Calculated properties

the reaction Co(iPr-amd)2(g) + 5 SiH2Cl2(g) → CoSi2(s) + 3 SiCl2(g) + 6 C2H2(g) + 4 HCN(g) + 12 H2(g) + 4 HCl(g) (iPr-amd: N,N'-diisopropylacetamidinate) was studied in ωB97M-V with measured sublimation enthalpies and rev-vdW-DF2's formation energy of the solid (remark: this method missed its lab check), where its ΔH(298 K) of reaction equals 27.92 eV.
Within CCSD(T) with measured sublimation enthalpies and rev-vdW-DF2's formation energy of the solid, the reaction ScCp2Cl(g) + 1/2 Si2H6(g) → ScSi(s) + 2 CpH(g) + HCl(g) is found to have a ΔH(298 K) of reaction of 2.56 eV.
the deposition reaction MoCl4 + 3 SiH3CH3 → MoSi2 + SiCl4 + 3 H2 + 3 CH4 (solid MoSi2, all other species gaseous) was studied in ωB97M(2) with measured sublimation enthalpies and rev-vdW-DF2's formation energy of the solid (remark: the same calculation in ωB97M-V missed its lab check), where its ΔH(298 K) of reaction equals -5.86 eV.
the reaction Co(Me-amd)2(g) + 4 O2(g) → Co(s) + 4 CO2(g) + 4 HCN(g) + 7 H2(g) (Me-amd: N,N'-dimethylacetamidinate) was studied in ωB97M(2) with measured sublimation enthalpies (remark: the same calculation in ωB97M-V missed its lab check), where its ΔH(298 K) of reaction equals -11.77 eV.
TiSi2 deposition via TiF4(g) + 2 Si2Cl6(g) + 6 H2(g) → TiSi2(s) + 2 SiF2(g) + 12 HCl(g) was studied in ωB97M(2) with measured sublimation enthalpies and rev-vdW-DF2's formation energy of the solid (remark: the same calculation in ωB97M-V missed its lab check), where its ΔH(298 K) of reaction equals 9.97 eV.
the reaction Pt(acac)2(g) + 2 BH3(g) → Pt(s) + 2 BH2OC(CH3)(CHC(CH3)(O))(g) + H2(g) (acac: acetylacetonate) was studied in CCSD(T) with measured sublimation enthalpies, where its ΔH(298 K) of reaction equals -5.11 eV.
the reaction 1/2 [RuF5]2(g) + 6 Al(CH3)3(g) → RuAl(s) + 5 Al(CH3)2F(g) + 8 CH3(g) was studied in ωB97M-V with measured sublimation enthalpies and rev-vdW-DF2's formation energy of the solid (remark: this method missed its lab check), where its ΔH(298 K) of reaction equals 0.72 eV.
Within ωB97M-V with measured sublimation enthalpies, the reaction MoH2Cp2(g) + 2/3 H2(g) → Mo(s) + 10/3 CH3CCH(g) (remark: this method missed its lab check) is found to have a ΔH(298 K) of reaction of 3.36 eV.
Within ωB97M(2) with measured sublimation enthalpies, the reaction Ru(EtCp)2(g) + 31/3 O3(g) → Ru(s) + 14 CO2(g) + 6 H2(g) + 3 H2O(g) (remark: the same calculation in ωB97M-V missed its lab check) is found to have a ΔH(298 K) of reaction of -83.21 eV.
the reaction 2 Ni(acac)2(g) + 14 Al(CH3)2Cl(g) + 13/2 H2(g) → Ni2Al3(s) + 4 Al(acac)(CH3)2(g) + 7 Al(CH3)Cl2(g) + 13 CH4(g) (acac: acetylacetonate) was studied in CCSD(T) with measured sublimation enthalpies and rev-vdW-DF2's formation energy of the solid, where its ΔH(298 K) of reaction equals -18.46 eV.
Within ωB97M(2) with measured sublimation enthalpies and rev-vdW-DF2's formation energy of the solid, the reaction Cu(hfac)(vtms)(g) + 2 Al(C2H5)3(g) → CuAl(s) + Al(C2H5)2(hfac)(g) + vtms(g) + 2 C2H4(g) + 2 C2H6(g) (hfac: hexafluoroacetylacetonate, vtms: vinyltrimethylsilane, SiC5H12) (remark: the same calculation in ωB97M-V missed its lab check) is found to have a ΔH(298 K) of reaction of -1.83 eV.
Within ωB97M-V with measured sublimation enthalpies and rev-vdW-DF2's formation energy of the solid, the reaction Ni(iPr-amd)2(g) + Al(CH3)3(g) + 1/2 H2(g) → NiAl(s) + 2 CH3CH(CH3)NC(CH3)NC(CH3)CH3(g) + 3 CH4(g) (iPr-amd: N,N'-diisopropylacetamidinate) (remark: this method missed its lab check) is found to have a ΔH(298 K) of reaction of -2.38 eV.
Within ωB97M(2) with measured sublimation enthalpies, W(CO)6(g) + 4 CH3CH2OH(g) → W(s) + 6 CH3CHO(g) + 2 CO2(g) (remark: the same calculation in ωB97M-V missed its lab check) is found to have a ΔH(298 K) of reaction of 1.54 eV.
the reaction NiCp(NO)(g) + 3/2 chd(g) → Ni(s) + 3/2 C6H6(g) + CpH(g) + 1/2 N2(g) + H2O(g) (chd: 1,3-cyclohexadiene) was studied in CCSD(T) with measured sublimation enthalpies, where its ΔH(298 K) of reaction equals -2.96 eV.
the reaction Ti(C6H6)2(g) + SiH3CH3(g) → TiSi(s) + 19/9 C6H6(g) + 2 H2(g) + 1/3 CH4(g) was studied in ωB97M-V with measured sublimation enthalpies and rev-vdW-DF2's formation energy of the solid (remark: this method missed its lab check), where its ΔH(298 K) of reaction equals -2.06 eV.
the reaction Ir(hfac)(CO)2(g) + 1/4 B2H6(g) → Ir(s) + 1/2 BH2OC(CF3)(CHC(CF3)(O))(g) + 1/2 Hhfac(g) + 2 CO(g) (Hhfac: hexafluoroacetylacetone (enol), hfac: hexafluoroacetylacetonate) was studied in ωB97M(2) with measured sublimation enthalpies (remark: the same calculation in ωB97M-V missed its lab check), where its ΔH(298 K) of reaction equals 0.92 eV.
the reaction 5 MoO2Cl2(g) + 31/2 SiH3N(CH3)2(g) → Mo5Si3(s) + 5/2 SiCl4(g) + 31/2 CH3NCH2(g) + 10 SiO(g) + 31 H2(g) was studied in CCSD(T) with measured sublimation enthalpies and rev-vdW-DF2's formation energy of the solid, where its ΔH(298 K) of reaction equals 18.56 eV.
Within CCSD(T) with measured sublimation enthalpies, the reaction RhCp(CO)2(g) + 29/2 O3(g) → Rh(s) + 7 CO2(g) + 29/2 O2(g) + 5/2 H2O(g) is found to have a ΔH(298 K) of reaction of -55.58 eV.
Within ωB97M(2) with measured sublimation enthalpies and rev-vdW-DF2's formation energy of the solid, the reaction 5 TiCl4(g) + 16 Si2Cl6(g) → Ti5Si3(s) + 29 SiCl4(g) (remark: the same calculation in ωB97M-V missed its lab check) is found to have a ΔH(298 K) of reaction of -4.08 eV.
Within ωB97M-V with measured sublimation enthalpies, the reaction Cu(P(CH3)3)Cp(g) + 25/2 O3(g) → Cu(s) + P(CH3)3(g) + 5 CO2(g) + 25/2 O2(g) + 5/2 H2O(g) (remark: this method missed its lab check) is found to have a ΔH(298 K) of reaction of -51.34 eV.